Simulation summary

formula  system  method  remark  result
ZnEt2 adsorbed on bare θ-TaN(0001), ending in Ta  coverage 1.12 per nm², reacted: split into ZnC2H5 (on Ta) and C2H5 (on Ta), 1 Zn-C bond opened  rev-vdW-DF2  the same calculation in r2SCAN+rVV10 missed its lab check; the surface is metastable, as it has a lower form; other products may be lower  reactive adsorption energy from the gas (negative if exothermic) -3.61 eV
two-atom system of uncharged N and Cd in free space  most stable electronic state found, plus sign indicates excess positive charge on the Cd side  scalar-relativistic r2SCAN  -  dipole moment at a separation of 0.45 Å -2.62 D; dipole moment at a separation of 0.5 Å -2.05 D; dipole moment at a separation of 0.6 Å -1.82 D; dipole moment at a separation of 0.7 Å -1.91 D; dipole moment at a separation of 0.8 Å -1.76 D; dipole moment at a separation of 0.9 Å -1.33 D
a-InGaZnO<sub>4</sub> model prepared by cooling at 270 K/ps  O atom (bonded to 2 In and 2 Zn; 2.77 Å from the defect) at an O vacancy holding one H (charge -1; as H on metal; the missing O was bonded to 2 In, 1 Ga and 1 Zn; nearest metals Zn at 1.8 Å, In at 1.8 Å, Ga at 1.9 Å, In at 2.7 Å and Ga at 3.3 Å)  HSE06 on r2SCAN geometries  such values missed their lab check; a learned potential made the glass; it may ionize in a larger cell; metals trap two of the electrons, and in HSE06 such forms are almost never as stable as charge +1; includes a lasting rearrangement of the glass  C_Q(¹⁷O) -4.03 MHz
polar Pca2₁ phase of ZrO<sub>2</sub> with 12.5 cat.% Sb and compensating vacancies on 3.12% of O sites  stress-free, one Zr<sub>28</sub>Sb<sub>4</sub>O<sub>62</sub> SQS, monodomain, 1 = long axis, 3 = polarization direction with fluorite as the nonpolar reference  PBEsol  not checked against measurements  C11 272 GPa; C22 301 GPa; C33 306 GPa; C23 105 GPa; C13 86 GPa; C12 111 GPa
dried a-SiO<sub>2</sub> substrate with strained Si exposed at the surface and free OH at 1.4 groups/nm²  reaction [C4H9S]* + HfCl4 → Cl* + [C4H9S]HfCl3 at a full inhibitor layer of butanethiol (bound by BuSH → C4H9S* + H*; 0.7 per nm²), 1.45 nm² supercell, gas pressure 10 Pa  transition-state theory on HSE06-D3(BJ)//r2SCAN+rVV10  not checked against measurements; one patch of a glass that a learned potential made; the slab has a lower form; with estimated vibrations  lg(k/s⁻¹) for the reaction starting from the adsorbed state, 250 °C -2.5
dissociative attachment of a free electron to MoH<sub>2</sub>Cl (gas phase, products MoHCl⁻ and H)  -  PBE0-D3(BJ)//ωB97X-D3(BJ)  not checked against measurements  0 K thermochemical threshold energy 0.59 eV
a free-standing (001) film of 3 cation layers cut from polar orthorhombic (Pca21) ZrO2  polar axis c, 1×2 cell, with 1 × (O²⁻ added on the positive face and O²⁻ taken off on the negative face) per 53 Å² cell  one-shot HSE06 on r2SCAN+rVV10 orbitals and geometries  not checked against measurements; it may have no barrier to the lower form; rough, as the bare film leaves this phase; only metastable  reaction energy per pair of charges placed on the surfaces, relative to the clean slab (negative if favourable) 3.305 eV
gas-phase dissociative electron attachment e⁻ + CH2=NH → CH2 + NH⁻  parent molecule: methanimine  PBE0-D3(BJ)//ωB97X-D3(BJ)  not checked against measurements  0 K thermochemical threshold energy 6.31 eV
β-Si<sub>3</sub>N<sub>4</sub>(0001) with 6.0 × 10¹⁴ cm⁻² OH and 6.0 × 10¹⁴ cm⁻² NH  tricarbonyl(trimethylenemethane)ruthenium adsorbed on a full inhibitor layer of bis(dimethylamino)dimethylsilane (bound by SiMe2(NMe2)2 + H* → SiC4H12N* + C2H7N; 2.0 per nm²), less one molecule per cell,, surface cell area 1.50 nm²  transition-state theory on optB88-vdW//r2SCAN+rVV10  not checked against measurements; the slab has a lower form; with estimated vibrations  Arrhenius E<sub>des</sub> for intact molecular desorption at 250 °C 0.81 eV; lg(k<sub>des</sub>/s⁻¹), molecular desorption, T = 150 °C 7.9; lg(k<sub>des</sub>/s⁻¹), molecular desorption, T = 250 °C 9.8; lg(k<sub>des</sub>/s⁻¹), molecular desorption, T = 350 °C 11.0
amorphous phase of In-Ga-Zn-O with 2:1:1 cation stoichiometry  O atom (neighbours Ga at 1.87 Å (which has 4 O), Ga at 1.88 Å (4 O), In at 2.12 Å (4 O); 2.82 Å from the defect) at an O vacancy (charge +1; the missing O was bonded to 1 In, 1 Ga and 1 Zn; nearest metals Ga at 1.7 Å, In at 1.9 Å, Zn at 2.0 Å, Ga at 3.2 Å and Zn at 3.5 Å)  r2SCAN  not checked against measurements; a learned potential made the glass; this form is never the stable one in HSE06  ¹⁷O isotropic hyperfine coupling constant -49.7 MHz; smallest-magnitude principal component of the oxygen-17 hyperfine interaction -40.6 MHz; principal ¹⁷O HFCC (middle in magnitude) -40.7 MHz; largest-magnitude principal value of the ¹⁷O hyperfine tensor -67.8 MHz
an isolated pair of neutral Y and La atoms  lowest electronic state found, relative to the separate atoms  scalar-relativistic r2SCAN  not checked against measurements  interaction potential at an internuclear distance of 0.8 Å 621.7 eV; interaction potential at an internuclear distance of 0.9 Å 398.8 eV; interaction potential at an internuclear distance of 1 Å 265.0 eV
gaseous InH2  name: indium dihydride  binary-encounter-Bethe (BEB) theory on Hartree-Fock orbitals with an ωB97M-V threshold  not checked against measurements  maximum total ionisation cross section by electron impact 5.40 Å²; electron ionization (EI) cross-section peak energy 63 eV
cyclo[C(CH<sub>2</sub>CH<sub>3</sub>)(SiH<sub>2</sub>)CHCHCHCH]* → cyclo[C(CH<sub>2</sub>CH<sub>3</sub>)(SiH)CHCHCHCH]* + H* on Ni-terminated δ-Ni<sub>2</sub>Si(100) (axes b < a < c)  -  optB88-vdW//rev-vdW-DF2  not checked against measurements  reaction energy at infinite separation of the adsorbed species 0.09 eV
short-circuited Ru(0001)/Hf<sub>0.5</sub>Zr<sub>0.5</sub>O<sub>2</sub>(111)/Ru(0001) capacitor with a polar Pca2_1 film  6 cation planes thick, ordered alloy, hcp Ru strained to fit the film, abrupt single-domain model, polarization counted from cubic fluorite, with W in place of all the outermost cations and 1 O added for each outermost cation at its top interface, polarized away from the top interface  TASK on r2SCAN+rVV10 geometries  the same calculation in HSE06 missed its lab check; the film became distorted at an interface  conduction-band offset from the electrode Fermi level (P away from the interface) 2.20 eV; electron SBH at the interface on the head side of the polarization vector 2.37 eV; E<sub>F</sub> − E<sub>V</sub> at the interface that the polarisation points away from 3.05 eV; hole SBH at the interface on the head side of the polarization vector 2.89 eV
SiBr<sub>2</sub>Cl* → SiBr<sub>2</sub>* + Cl* on Si-terminated TiSi(210) (b < c < a)  -  harmonic transition-state theory on r2SCAN+rVV10//rev-vdW-DF2  the same calculation in rev-vdW-DF2 missed its lab check on barriers  lg(k<sub>fwd</sub>/s⁻¹) at 200 °C 10.1; lg(k<sub>fwd</sub>/s⁻¹) at 300 °C 10.6; lg(k<sub>fwd</sub>/s⁻¹) at 400 °C 10.9; base-10 logarithm of the per-site reverse rate constant in s⁻¹ at 300 °C and unit coverages 9.4
the gas-phase reaction ZnH(SH) → ZnH + SH  -  CCSD(T)//PBE0-D3(BJ)  not checked against measurements  enthalpy of bond dissociation at 298 K 367.3 kJ mol⁻¹